First-principles data

| compound | symmetry | method | electron band mass [m_e] |
|---|---|---|---|
| AgPd(BF4)F2 | No. 1 | r2SCAN meta-GGA | 13.00 |
| BiGaWO6 | No. 163 | r2SCAN meta-GGA | 0.68 |